Q: What does GFN1-xTB (tight binding) give for Cu7Ge in Fm-3m?
A: The Voigt–Reuss–Hill shear modulus is 14.91 GPa, the aggregate Young's modulus Y (VRH) is 41.96 GPa, the elastic constant C11 is 88.85 GPa, the elastic constant C12 is 69.08 GPa, the elastic constant C44 is 19.63 GPa and the Poisson's ratio νH in the Hill approximation is 0.408.

Task: estimate the SevenNet-l3i5 (machine-learned potential) result for CaCu2AgZn2 in P-3m1.
Answer: Voigt–Reuss–Hill shear modulus 19.91 GPa, aggregate Young's modulus Y (VRH) 54.50 GPa, elastic constant C11 128.1 GPa, elastic constant C12 79.06 GPa, elastic constant C13 46.44 GPa and elastic constant C33 70.74 GPa

Task: estimate the PBEsol result for Ga4PAsSb2 in Amm2.
Answer: Voigt–Reuss–Hill shear modulus 35.52 GPa, aggregate Young's modulus Y (VRH) 89.23 GPa, Poisson's ratio νH in the Hill approximation 0.256, Vickers hardness (empirical model) 5.364 GPa, isotropic aggregate VP 4.538 km s⁻¹ and S-wave velocity of the polycrystalline material 2.599 km s⁻¹

Task: estimate the MACE-MPA-0 (machine-learned potential) result for YBiO4 in I4_1/amd (remark: doubtful: the cell is unstable against strain in DFT).
Answer: Voigt–Reuss–Hill shear modulus 29.63 GPa, aggregate Young's modulus Y (VRH) 80.75 GPa, elastic constant C11 136.4 GPa, elastic constant C12 52.95 GPa, elastic constant C13 79.28 GPa and elastic constant C33 227.6 GPa

Q: What does PET-OMat-S+D3(BJ) (machine-learned potential) give for Hg3Al3S3I2Br in P31m?
A: The Voigt–Reuss–Hill shear modulus is 11.05 GPa, the aggregate Young's modulus Y (VRH) is 27.85 GPa, the Γ-point frequency of the computational cell's topmost phonon branch is 484.8 cm-1, the energy relative to the composition-weighted average of HgAlSBr and HgAlSI in their P3m1 forms is -3.131 meV per atom, the Poisson's ratio νH in the Hill approximation is 0.261 and the isotropic aggregate VP is 2.515 km s⁻¹.

Task: estimate the PBE0 result for CsLiCuAgBr4 in C2.
Answer: Voigt–Reuss–Hill shear modulus 3.05 GPa, aggregate Young's modulus Y (VRH) 8.10 GPa, Γ-point frequency of the computational cell's topmost phonon branch 303.8 cm-1, energy relative to the composition-weighted average of CsLiCu2Br4 and CsLiAg2Br4 in their I222 forms 0.975 meV per atom, Poisson's ratio νH in the Hill approximation 0.327 and isotropic aggregate VP 1.763 km s⁻¹

Task: estimate the PBEsol result for In5Ga2Sb7 in I-4m2.
Answer: Voigt–Reuss–Hill shear modulus 22.32 GPa, aggregate Young's modulus Y (VRH) 57.41 GPa, elastic constant C11 77.83 GPa, elastic constant C12 21.50 GPa, elastic constant C13 34.59 GPa and elastic constant C33 65.20 GPa

Q: What does HSE06 give for Ba2GaAl in R3m?
A: The Voigt–Reuss–Hill shear modulus is 10.45 GPa, the aggregate Young's modulus Y (VRH) is 26.51 GPa, the elastic constant C11 is 61.23 GPa, the elastic constant C12 is 8.66 GPa, the elastic constant C13 is 2.50 GPa and the elastic constant C33 is 32.02 GPa.

Task: estimate the PET-OMat-S (machine-learned potential) result for TiCo3Zn2 in P4/mmm.
Answer: Voigt–Reuss–Hill shear modulus 70.52 GPa, aggregate Young's modulus Y (VRH) 184.1 GPa, elastic constant C11 210.7 GPa, elastic constant C12 144.4 GPa, elastic constant C13 120.7 GPa and elastic constant C33 227.6 GPa

Task: estimate the SevenNet-0 (machine-learned potential) result for AlSn3C3N in Pm.
Answer: Voigt–Reuss–Hill shear modulus 74.59 GPa, aggregate Young's modulus Y (VRH) 192.5 GPa, Poisson's ratio νH in the Hill approximation 0.290, Vickers hardness (empirical model) 11.26 GPa, isotropic aggregate VP 6.516 km s⁻¹ and S-wave velocity of the polycrystalline material 3.543 km s⁻¹

Task: estimate the HSE06 result for RbKNaRhH6 in P3m1.
Answer: Voigt–Reuss–Hill shear modulus 9.08 GPa, aggregate Young's modulus Y (VRH) 22.27 GPa, Γ-point frequency of the computational cell's topmost phonon branch 1852 cm-1, energy relative to the composition-weighted average of K2NaRhH6 and Rb2NaRhH6 in their P-3m1 forms 1.568 meV per atom, Poisson's ratio νH in the Hill approximation 0.227 and isotropic aggregate VP 3.241 km s⁻¹

Task: estimate the PET-OMAD-S (machine-learned potential) result for Ti3Ta2NbW3Al3 in Cmm2.
Answer: Voigt–Reuss–Hill shear modulus 72.97 GPa, aggregate Young's modulus Y (VRH) 190.3 GPa, Γ-point frequency of the computational cell's topmost phonon branch 325.4 cm-1, energy relative to the composition-weighted average of TiNbWAl and TiTaWAl in their P4mm forms 0.174 meV per atom, Poisson's ratio νH in the Hill approximation 0.304 and isotropic aggregate VP 4.957 km s⁻¹

Q: What does SevenNet-l3i5 (machine-learned potential) give for K2ZrTaO6 in Fm-3m?
A: The Voigt–Reuss–Hill shear modulus is 72.89 GPa, the aggregate Young's modulus Y (VRH) is 189.5 GPa, the elastic constant C11 is 312.7 GPa, the elastic constant C12 is 80.16 GPa, the elastic constant C44 is 52.82 GPa and the Poisson's ratio νH in the Hill approximation is 0.300.

Q: What does PBEsol give for MgSb2O6 in C2/m?
A: The Voigt–Reuss–Hill shear modulus is 46.81 GPa, the aggregate Young's modulus Y (VRH) is 121.9 GPa, the Poisson's ratio νH in the Hill approximation is 0.302, the isotropic aggregate VP is 5.533 km s⁻¹ and the S-wave velocity of the polycrystalline material is 2.947 km s⁻¹.

Q: What does Stillinger-Weber (force field) give for Zn6SeTe5 in P-4m2?
A: The Voigt–Reuss–Hill shear modulus is 22.90 GPa, the aggregate Young's modulus Y (VRH) is 60.66 GPa, the elastic constant C11 is 89.30 GPa, the elastic constant C12 is 38.13 GPa, the elastic constant C13 is 45.50 GPa and the elastic constant C33 is 81.34 GPa.

Q: What does r2SCAN give for B2PAs in I-42d?
A: The Voigt–Reuss–Hill shear modulus is 155.4 GPa, the aggregate Young's modulus Y (VRH) is 350.2 GPa, the elastic constant C11 is 326.3 GPa, the elastic constant C12 is 70.70 GPa and the elastic constant C13 is 72.10 GPa.

Q: What does PET-OMAD-S (machine-learned potential) give for TaMoAs2 in Imm2?
A: The Voigt–Reuss–Hill shear modulus is 83.00 GPa, the aggregate Young's modulus Y (VRH) is 216.3 GPa, the Poisson's ratio νH in the Hill approximation is 0.303, the isotropic aggregate VP is 5.220 km s⁻¹, the S-wave velocity of the polycrystalline material is 2.775 km s⁻¹ and the Debye characteristic temperature from elastic data is 363.1 K.

Q: What does Stillinger-Weber (force field) give for CdHg3ZnSe5 in R3m?
A: The Voigt–Reuss–Hill shear modulus is 22.11 GPa, the aggregate Young's modulus Y (VRH) is 58.48 GPa, the elastic constant C11 is 91.16 GPa, the elastic constant C12 is 41.12 GPa, the elastic constant C13 is 35.92 GPa and the elastic constant C33 is 86.37 GPa.

Q: What does Stillinger-Weber (force field) give for Cd2HgZnSe4 in Cm?
A: The Voigt–Reuss–Hill shear modulus is 27.43 GPa, the aggregate Young's modulus Y (VRH) is 70.82 GPa, the Poisson's ratio νH in the Hill approximation is 0.291, the isotropic aggregate VP is 3.837 km s⁻¹, the S-wave velocity of the polycrystalline material is 2.083 km s⁻¹ and the Debye characteristic temperature from elastic data is 232.1 K.

Task: estimate the MACE-MPA-0 (machine-learned potential) result for FeNiCu2 in I-4m2.
Answer: Voigt–Reuss–Hill shear modulus 70.92 GPa, aggregate Young's modulus Y (VRH) 186.7 GPa, elastic constant C11 212.1 GPa, elastic constant C12 134.2 GPa, elastic constant C13 149.3 GPa and elastic constant C33 239.5 GPa

Q: What does r2SCAN give for ScAlN2 in Cmmm?
A: The Voigt–Reuss–Hill shear modulus is 171.5 GPa, the aggregate Young's modulus Y (VRH) is 412.6 GPa, the Poisson's ratio νH in the Hill approximation is 0.203, the isotropic aggregate VP is 10.53 km s⁻¹ and the S-wave velocity of the polycrystalline material is 6.431 km s⁻¹.

Q: What does PET-OMat-S (machine-learned potential) give for Ir2NiAu2 in R-3m?
A: The Voigt–Reuss–Hill shear modulus is 68.09 GPa, the aggregate Young's modulus Y (VRH) is 184.1 GPa, the elastic constant C11 is 322.4 GPa, the elastic constant C12 is 162.8 GPa, the elastic constant C13 is 152.6 GPa and the elastic constant C33 is 290.3 GPa.

Task: estimate the PET-MAD-S 1.6 (machine-learned potential) result for LaAg2Al2 in I4/mmm (remark: doubtful: it relaxed to a cell whose proportions differ from the given one's by over 8%).
Answer: Voigt–Reuss–Hill shear modulus 28.34 GPa, aggregate Young's modulus Y (VRH) 75.62 GPa, elastic constant C11 104.2 GPa, elastic constant C12 51.95 GPa, elastic constant C13 69.08 GPa and elastic constant C33 96.62 GPa

Q: What does PET-OMAD-S (machine-learned potential) give for BaAg2P2 in I4/mmm?
A: The Voigt–Reuss–Hill shear modulus is 35.89 GPa, the aggregate Young's modulus Y (VRH) is 92.12 GPa, the elastic constant C11 is 123.0 GPa, the elastic constant C12 is 37.43 GPa, the elastic constant C13 is 51.07 GPa and the elastic constant C33 is 112.2 GPa.

Q: What does PET-OMat-S+D3(BJ) (machine-learned potential) give for AgCoS2 in C2/m?
A: The Voigt–Reuss–Hill shear modulus is 29.94 GPa, the aggregate Young's modulus Y (VRH) is 81.71 GPa, the Γ-point frequency of the computational cell's topmost phonon branch is 404.0 cm-1 and the Poisson's ratio νH in the Hill approximation is 0.365.

Q: What does PET-OMAD-S (machine-learned potential) give for Pb4ZnTeSe4 in I4/m?
A: The Voigt–Reuss–Hill shear modulus is 11.82 GPa, the aggregate Young's modulus Y (VRH) is 32.57 GPa, the elastic constant C11 is 86.18 GPa, the elastic constant C12 is 35.28 GPa, the elastic constant C13 is 11.53 GPa and the elastic constant C33 is 111.7 GPa.

Q: What does PET-OMAD-S (machine-learned potential) give for HgCd3S3Se in R3m?
A: The Voigt–Reuss–Hill shear modulus is 15.88 GPa, the aggregate Young's modulus Y (VRH) is 43.61 GPa, the elastic constant C11 is 84.64 GPa, the elastic constant C12 is 46.77 GPa, the elastic constant C13 is 41.40 GPa and the elastic constant C33 is 88.97 GPa.

Q: What does PET-OMAD-S (machine-learned potential) give for BeAg2HfTe3Se in P1?
A: The Voigt–Reuss–Hill shear modulus is 10.48 GPa, the aggregate Young's modulus Y (VRH) is 29.38 GPa, the Poisson's ratio νH in the Hill approximation is 0.402, the isotropic aggregate VP is 3.137 km s⁻¹, the S-wave velocity of the polycrystalline material is 1.272 km s⁻¹ and the Debye characteristic temperature from elastic data is 141.7 K.

Q: What does Stillinger-Weber (force field) give for Cd2Zn2STeSe2 in Amm2?
A: The Voigt–Reuss–Hill shear modulus is 31.59 GPa, the aggregate Young's modulus Y (VRH) is 81.43 GPa, the Γ-point frequency of the computational cell's topmost phonon branch is 405.1 cm-1, the energy relative to the composition-weighted average of Cd2Zn2STe3 and Cd2Zn2SSe3 in their Amm2 forms is 15.43 meV per atom, the Poisson's ratio νH in the Hill approximation is 0.289 and the isotropic aggregate VP is 4.436 km s⁻¹.

Q: What does PBEsol give for La2LuAlO6 in R-3?
A: The Voigt–Reuss–Hill shear modulus is 35.90 GPa, the aggregate Young's modulus Y (VRH) is 100.4 GPa, the elastic constant C11 is 278.4 GPa, the elastic constant C12 is 133.9 GPa and the elastic constant C13 is 99.51 GPa.

Q: What does PET-OMat-S (machine-learned potential) give for Mg6AgGa2 in P-62m?
A: The Voigt–Reuss–Hill shear modulus is 25.23 GPa, the aggregate Young's modulus Y (VRH) is 64.24 GPa, the elastic constant C11 is 89.89 GPa, the elastic constant C12 is 34.44 GPa, the elastic constant C13 is 25.37 GPa and the elastic constant C33 is 76.82 GPa.

Task: estimate the PET-OMAD-S (machine-learned potential) result for Cd3Sn3S2Se4 in P-3m1.
Answer: Voigt–Reuss–Hill shear modulus 19.52 GPa, aggregate Young's modulus Y (VRH) 52.80 GPa, elastic constant C11 82.47 GPa, elastic constant C12 40.08 GPa, elastic constant C13 53.01 GPa and elastic constant C33 82.68 GPa